DFT results

Compound  Symmetry  Theory  Calculated energy band gap [eV]
Co2 Mn1 Na1 O6  Cm  r²SCAN+U  1.87